First-principles data

Compound & Symmetry & Case & Method & Remark & Most positive stable charge state [e] \\
\hline
ordered Ga0.5Al0.5Sb & P-4m2 & interstitial N (N_i), atomically ordered alloy & r2SCAN+rVV10 with HSE06 band edges & a lower state may be missing; a charge may not be stable & 1 \\